Calculated properties

SiH3SiH2* on tetragonal MoSi2(110) (Mo/Si termination) was studied in optB88-vdW//rev-vdW-DF2 (remark: the same calculation in rev-vdW-DF2 missed its lab check; an adsorbate has partly split), where its ΔE_form (ref. SiH4(g) and H2(g)) equals -1.81 eV. Within r2SCAN meta-GGA, F occupying the oxygen site in a-InGaZnO4 (at an O site originally bonded to In at 2.06 Å, Zn at 2.16 Å, In at 2.21 Å, In at 2.24 Å, Fermi level at the conduction band minimum, against ½F2 and ½O2) (remark: a learned potential made the glass; not checked against measurements; one site in one model) is found to have an E_f (q = +1) of -1.15 eV. Within HISS, an N vacancy near the interface of SiO2 on GaN(1-100) (1.8 Å into the GaN from interface 2, at a site bonded to 4 Ga, Fermi level at the VBM of GaN, against N2 molecules) (remark: one site in one model; the defect moves or rebonds away from this site; not checked against measurements) is found to have an E_f (q = +1) of -0.81 eV. Within HISS, a Ga vacancy near the interface of Al2O3 on GaN(0001) (6.1 Å into the GaN from interface 1, the Ga face, (0001), of GaN against Al2O3, at a site bonded to 4 N, Fermi level at the VBM of GaN, against α-Ga) (remark: one site in one model; the defect moves or rebonds away from this site; not converged with the cell's size; a hybrid's energy for a metal is a doubtful reference; not checked against measurements) is found to have an E_f (q = +4) of 3.71 eV, an E_f (q = +3) of 4.33 eV and an E_f (q = +2) of 5.51 eV. Within r2SCAN+rVV10//rev-vdW-DF2, BO/Ru(10-15) (remark: the same calculation in rev-vdW-DF2 missed its lab check) is found to have a formation energy (gas-phase references: BH3, H2O, H2) of -3.25 eV. Within RPBE//rev-vdW-DF2, surface-bound Cu(c-CH2CH2CHCHCH2CHCHCH) on Cu (111) (remark: the same calculation in rev-vdW-DF2 missed its lab check) is found to have a formation energy referenced to solid Cu and gas-phase CH4 and H2 of 10.63 eV. CH3CH(CH2)NC(CH3)NCH(CH3)CH3/Co(0001) was studied in RPBE//rev-vdW-DF2 (remark: the same calculation in rev-vdW-DF2 missed its lab check), where its formation energy (gas-phase references: CH4, NH3, H2) equals 9.85 eV. the Mo(N(CH3)2) fragment adsorbed on the (321) surface of molybdenum was studied in RPBE//rev-vdW-DF2 (remark: the same calculation in rev-vdW-DF2 missed its lab check), where its formation energy (reference phases: Mo(s), CH4(g), NH3(g), H2(g)) equals 1.96 eV. V_N near the interfaces of Si3N4 on polar-terminated GaN (1.2 Å into the amorphous Si3N4 from interface 1, the Ga face, (0001), of GaN against Si3N4, at a site bonded to 1 Ga + 2 Si, Fermi level at the VBM of GaN, against N2 molecules) was studied in r2SCAN meta-GGA (remark: one site in one model; not checked against measurements), where its E_f (q = +3) equals 1.56 eV, its E_f (q = +2) equals 2.06 eV, its E_f (q = +1) equals 2.05 eV, its E_f (q = 0) equals 4.18 eV and its E_f (q = -1) equals 6.49 eV. CH3C(ads) on IrSi(011) (b < a < c setting) with outermost Si layer was studied in rev-vdW-DF2 (remark: this method missed its lab check), where its ΔE_form (ref. CH4(g) and H2(g)) equals 2.14 eV. Within HISS, substitutional N at the O site in a-InGaZnO with In:Ga:Zn = 1:3:2 (site average, EF at the conduction-band edge, referenced to ½N2 and ½O2) (remark: a learned potential made the glass; not checked against measurements, and a related check on crystals missed; a single hole may be bound too weakly) is found to have an E_f (q = 0) of 4.85 eV. Ir(CO)3/Ir(211) was studied in r2SCAN+rVV10//rev-vdW-DF2 (remark: the same calculation in rev-vdW-DF2 missed its lab check), where its formation energy (reference phases: Ir(s), CH4(g), H2O(g), H2(g)) equals 2.80 eV. O interstitial in amorphous In-Ga-O (In:Ga = 3:1) (at a site where it rests at charge 0 as a peroxide ion, with O bonded to In at 2.11 Å, In at 2.13 Å, and O bonded to In at 2.12 Å, Ga at 2.14 Å, Fermi level at the conduction band minimum, against ½O2) was studied in HSE06 hybrid DFT (remark: a learned potential made the glass; not checked against measurements, and a related check on crystals missed; one site in one model), where its E_f (q = -2) equals -0.17 eV. Within HISS, O interstitial in amorphous In-Ga-O (In:Ga = 1:2) (peroxo site, q = 0 geometry: d(O–Ga) = 1.95 Å, d(O–In) = 2.20 Å, d(O′–Ga) = 2.02 Å, d(O′–In) = 2.17 Å, EF = EC, vs. ½O2) (remark: a learned potential made the glass; not checked against measurements, and a related check on crystals missed; a single hole may be bound too weakly; one site in one model) is found to have an E_f (q = -1) of -0.81 eV. Within rev-vdW-DF2, CH3C(CH)NCCHN adsorbed on the Co/Si termination of CoSi(100) (remark: this method missed its lab check) is found to have a formation energy (gas-phase references: CH4, NH3, H2) of 6.38 eV. Within rev-vdW-DF2, Co(CH2CHCH) adsorbed on the Al/Co termination of CoAl(110) (remark: this method missed its lab check) is found to have a formation energy referenced to solid Co and gas-phase CH4 and H2 of 3.65 eV. Within rev-vdW-DF2, the ring species cyclo[C(CH3)(SiCl)CHCHCHCH] adsorbed on Si-terminated PtSi(011), axes ordered b < a < c (remark: this method missed its lab check; the surface itself rearranges) is found to have an energy of formation from CH4(g), SiH4(g), HCl(g) and H2(g) of 3.82 eV. Within HISS, an O vacancy close to the interface between SiO2 and 4H-SiC(11-20) (2.0 Å into the amorphous SiO2 from interface 1, at a site bonded to 2 Si, Fermi level at the VBM of 4H-SiC, against O2 molecules) (remark: one site in one model; the carrier is trapped on other atoms nearby; not checked against measurements) is found to have an E_f (q = -1) of 9.50 eV. O interstitial in amorphous In-Ga-O (In:Ga = 1:5) (at a site where it rests at charge 0 as a peroxide ion, with O bonded to Ga at 1.88 Å, In at 2.13 Å, and O bonded to Ga at 1.86 Å, Fermi level at the conduction band minimum, against ½O2) was studied in HSE06 hybrid DFT (remark: a learned potential made the glass; not checked against measurements, and a related check on crystals missed; a single hole may be bound too weakly; one site in one model), where its E_f (q = -1) equals 0.10 eV. Within optB88-vdW//rev-vdW-DF2, Co(iPr-dad) adsorbed on Co/Si-terminated CoSi2(110) (iPr-dad: 1,4-diisopropyl-1,4-diazabutadiene) (remark: the same calculation in rev-vdW-DF2 missed its lab check) is found to have a formation energy (reference phases: Co(s), CH4(g), NH3(g), H2(g)) of 4.89 eV. Mo(NH2)(PF3)3 adsorbed on the Mo/N-terminated (001) surface of β-Mo2N was studied in optB88-vdW//rev-vdW-DF2 (remark: the same calculation in rev-vdW-DF2 missed its lab check), where its formation energy referenced to solid Mo and gas-phase HF, PH3, NH3 and H2 equals -9.46 eV. Within optB88-vdW//rev-vdW-DF2, Sc(CH3NC(CH3)NCH2)Cp2 adsorbed on Al/Sc-terminated Al3Sc(111) (remark: the same calculation in rev-vdW-DF2 missed its lab check; some starts fell apart, so it may be short-lived) is found to have a formation energy (reference phases: Sc(s), CH4(g), NH3(g), H2(g)) of 11.09 eV. Within rev-vdW-DF2, CF3CCHC(CF2)O on Al-terminated θ-CuAl2(001) (remark: this method missed its lab check) is found to have an energy of formation from H2O(g), CH4(g), HF(g) and H2(g) of 6.88 eV. Within optB88-vdW//rev-vdW-DF2, HfHCl adsorbed on the Hf/N termination of HfN(100) (remark: the same calculation in rev-vdW-DF2 missed its lab check) is found to have a formation energy with respect to solid Hf and gas-phase HCl of -2.39 eV.